Computed values

[DD-PBE0 on HSE06 geometries] wurtzite gallium nitride (No. 186), Ga-site Co, charge 0, spin 2, about Cs symmetry, nucleus: Ga with 4 N at 1.94 to 1.96 Å, 3.18 Å from the atom with the most spin, mean of 2 alike: nuclear quadrupole coupling constant (NQCC) of gallium-69 = 3.13 MHz, net spin within the atom's Voronoi cell = 0.007 electrons